the La-Ag-Au compound La4Ag3Au (P4/mmm, No. 123) (at 2 GPa) was studied in DFT (r2SCAN), where its change in volume equals -3.143 %.

AlCrRh4Ga2 (P4/mmm) (at 9 GPa) was studied in DFT-PBEsol, where its change in volume equals -3.738 %.

Within DFT (r2SCAN), ordered Cd0.75Zn0.25S (R-3m, No. 166) (at 8 GPa) is found to have a change in volume of -7.474 %.

the W-Mn-Fe-Ga compound WMnFeGa (P4_222, No. 93) (at 5 GPa) was studied in DFT (r2SCAN), where its change in volume equals -1.875 %.

Bi2AsSeCl (I-4m2, No. 119) (at 2 GPa) was studied in DFT (r2SCAN), where its change in volume equals -3.556 %.

CoZn6Pd (P4/mmm) (at 10 GPa) was studied in DFT (r2SCAN), where its change in volume equals -6.123 %.

Within DFT (r2SCAN), AuVS2 (gold vanadium sulfide) (R-3m, No. 166) (at 10 GPa) is found to have a change in volume of -8.524 %.

Pb2Zn3S5 (lead zinc sulfide) (R3m, No. 160) (at 6 GPa) was studied in hybrid DFT (HSE06), where its change in volume equals -9.641 %.

Within hybrid DFT (HSE06), MgCd6ZnS8 (P-42m) (at 2 GPa) is found to have a change in volume of -3.010 %.

Within DFT (r2SCAN), Sc3NiZn2 (P-3m1) (at 6 GPa) is found to have a change in volume of -5.606 %.

NbF5 (P4/n) (at 6 GPa) was studied in HSE06+D3, where its change in volume equals -18.55 %.

Sc6RuSe2 (P-62m) (at 6 GPa) was studied in DFT (r2SCAN), where its change in volume equals -6.205 %.

Within DFT-PBEsol, Al5SiS4 (I4/m, No. 87) (at 8 GPa) is found to have a change in volume of -7.852 %.

the La-Co-Sn compound LaCoSn6 (P4/mmm, No. 123) (at 1 GPa) was studied in DFT (r2SCAN), where its change in volume equals -1.552 %.

Within HSE06+D3, Sr2SnI6 (strontium tin iodide) (R-3m, No. 166) (at 3 GPa) is found to have a change in volume of -16.12 %.

Within DFT (r2SCAN), CoPtPdSi3 (P4mm) (at 20 GPa) is found to have a change in volume of -7.930 %.

Au5Zn4Ge (gold zinc germanide) (P4/mmm, No. 123) (at 8 GPa) was studied in DFT-PBEsol, where its change in volume equals -5.098 %.

germanium selenide (GeSe) (P6_3/mmc, No. 194) (at 1 GPa) was studied in DFT (r2SCAN), where its change in volume equals -1.623 %.

CaBi2TiO6 (R3) (at 16 GPa) was studied in hybrid DFT (HSE06), where its change in volume equals -13.34 %.

titanium carbide (TiC) (P6_3/mmc, No. 194) (at 8 GPa) was studied in DFT (r2SCAN), where its change in volume equals -3.112 %.

ordered In2.5Ga0.5Te4 (I-4, No. 82) (at 1 GPa) was studied in DFT (r2SCAN), where its change in volume equals -3.241 %.

ordered CdS0.25Se0.5Te0.25 (P4/mmm, No. 123) (at 3 GPa) was studied in DFT (r2SCAN), where its change in volume equals -4.071 %.

Within DFT (r2SCAN), Ga2AlN2P (P3m1) (at 5 GPa) is found to have a change in volume of -3.261 %.

Cs6OSe2 (P-3m1) (at 1.5 GPa) was studied in hybrid DFT (HSE06), where its change in volume equals -7.678 %.

ZnBa3P2O (P4/mmm, No. 123) (at 3 GPa) was studied in hybrid DFT (HSE06), where its change in volume equals -6.886 %.

VZrPt2S8 (vanadium zirconium platinum sulfide) (P3m1, No. 156) (at 1 GPa) was studied in r2SCAN+D3(BJ), where its change in volume equals -2.614 %.

the Rh-In compound RhIn3 (P4_2/mnm, No. 136) (at 4 GPa) was studied in DFT (r2SCAN), where its change in volume equals -4.069 %.

Within HSE06+D3, Sc6S2Se2Te5 (C2/m) (at 1.5 GPa) is found to have a change in volume of -5.209 %.

Bi3SbSeTe5 (R3m, No. 160) (at 1 GPa) was studied in HSE06+D3, where its change in volume equals -3.233 %.

Ba2Cu2BiAs (barium copper bismuth arsenide) (P-6m2, No. 187) (at 1.5 GPa) was studied in DFT (r2SCAN), where its change in volume equals -2.843 %.

Within DFT (r2SCAN), the Ti-Ag compound Ti2Ag3 (I4/mmm, No. 139) (at 5 GPa) is found to have a change in volume of -3.812 %.

Within DFT-PBEsol, ZnTe (P63/mmc) (at 6 GPa) is found to have a change in volume of -10.67 %.